DFT (PBEsol) predicts that B substituting for Cu in rhombohedral ScCuO₂ (substitution level 1/13) (remark: doubtful) has a substitution energy of 2.51 eV.
rVV10 predicts that Sn substituting for Bi in BiTeO₃I (No. 14) (substitution level 1/4) has a substitution energy of 0.67 eV.
r2SCAN meta-GGA predicts that Zn substituting for Cu in Co₇Cu (No. 225) (substitution level 1/4) has a substitution energy of -0.05 eV.
HSE06 hybrid DFT gives Pt substituting for Ti (3-fold site) in Ti₈C₅ (No. 166) (substitution level 1/16) a substitution energy of 1.21 eV.
r²SCAN+D4 predicts that Se substituting for Te in CuAlSTe (No. 9) (substitution level 1/10) has a substitution energy of -0.71 eV.
TM predicts that Ge substituting for As (site 2 of 3) in Ga2AlAs3 (C2) (1 in 24) (remark: doubtful: it includes the strain energy of another functional's geometry) has a substitution energy of 1.37 eV.
PET-OMat-S (machine-learned potential) gives Mo substituting for Pt in L10 CoPt (substitution level 1/16) a substitution energy of 0.30 eV.
r²SCAN+rVV10 predicts that Au substituting for Sn in Sn₂TiO₄ (No. 135) (substitution level 1/8) has a substitution energy of 2.48 eV.
DFT-LDA gives Mo substituting for W (15-fold site) in W₃CoB₃ (No. 63) (substitution level 1/18) (remark: doubtful: it includes the strain energy of another functional's geometry) a substitution energy of -0.17 eV.
HSE06 hybrid DFT predicts that Zr substituting for La in Ba₃Mg₄La (No. 123) (substitution level 1/4) has a substitution energy of 1.24 eV.
DFT (PBEsol) predicts that Mo substituting for Hg in stannite Cu₂HgSnTe₄ (substitution level 1/4) has a substitution energy of 2.08 eV.
DFT (PBEsol) gives Pd substituting for Ti in cubic TiAl₃ (substitution level 1/8) a substitution energy of 0.33 eV.
r²SCAN+rVV10+SOC predicts that As substituting for Sb in Ag₃SbSe₃ (No. 148) (substitution level 1/4) (remark: doubtful: it includes the strain energy of another functional's geometry) has a substitution energy of 0.76 eV.
DFT (PBEsol) predicts that Lu substituting for Nb in InNbO4 (P2/c) (1 in 4) has a substitution energy of 3.45 eV.
DFT (PBEsol) gives Sc substituting for Hf in Hf₂Ge (No. 140) (substitution level 1/16) a substitution energy of 0.26 eV.
PET-OMAD-S (machine-learned potential) predicts that Ga substituting for B in ZrCo2BSi (I4mm) (1 in 5) has a substitution energy of 1.17 eV.
HSE06 hybrid DFT gives Ag substituting for Sb (site 2 of 2) in GeSb₂Te₄ (No. 160) (substitution level 1/8) (remark: doubtful: it includes the strain energy of another functional's geometry) a substitution energy of 0.41 eV.
r2SCAN meta-GGA predicts that Ti substituting for Nb in L10 NbIr (substitution level 1/16) has a substitution energy of -0.50 eV.
optB88-vdW gives Sb substituting for Se (site 1 of 2) in ScInSe₂ (No. 160) (substitution level 1/26) (remark: doubtful: it includes the strain energy of another functional's geometry) a substitution energy of 2.45 eV.
MACE-MPA-0 (machine-learned potential) predicts that Y substituting for Sc in Sc₄C₃ (No. 220) (substitution level 1/32) has a substitution energy of 0.61 eV.
PET-OMat-S+D3(BJ) (machine-learned potential) gives Cu substituting for Cd in CdZn₂Te₃ (No. 9) (substitution level 1/6) a substitution energy of 0.82 eV.
r2SCAN meta-GGA predicts that Ag substituting for Fe (site 2 of 5) in Fe5Co2Ni (R3m) (1 in 20) has a substitution energy of 1.10 eV.
HSE06 hybrid DFT predicts that Ti substituting for Sc in Sc₄Ir₇Ge₆ (No. 229) (substitution level 1/8) has a substitution energy of 1.25 eV.
DFT-LDA predicts that B substituting for N (site 1 of 6) in Hf₃Zr₄CN₆ (No. 1) (substitution level 1/12) (remark: doubtful: it includes the strain energy of another functional's geometry) has a substitution energy of 3.28 eV.
PET-OMat-S (machine-learned potential) predicts that Si substituting for C in eitelite Na₂MgC₂O₆ (substitution level 1/8) has a substitution energy of -2.02 eV.
DFT (PBEsol) gives O substituting for N (site 1 of 3) in Zr₇C₂N₅ (No. 2) (substitution level 1/10) a substitution energy of -1.64 eV.
TM predicts that Os substituting for Fe in linzhiite (FeSi₂) (substitution level 1/8) has a substitution energy of 0.85 eV.
r2SCAN meta-GGA predicts that Sn substituting for As (site 2 of 2) in Y8GeAs4S3 (R-3m) (1 in 8) has a substitution energy of 2.58 eV.
r²SCAN+rVV10 predicts that Al substituting for Ge in NiIn₂GeO₆ (No. 146) (substitution level 1/4) (remark: doubtful: it includes the strain energy of another functional's geometry) has a substitution energy of -2.20 eV.
r²SCAN+SOC gives Be substituting for Pt in A15 Nb₃Pt (substitution level 1/8) a substitution energy of 1.59 eV.
SevenNet-l3i5 (machine-learned potential) predicts that P substituting for O (4-fold site) in PtAgBi2O6 (R3) (1 in 18) has a substitution energy of 2.05 eV.
DFT (PBEsol) predicts that In substituting for Al in UAl3 (Pm-3m) (1 in 24) (remark: not the ground state) has a substitution energy of 0.37 eV.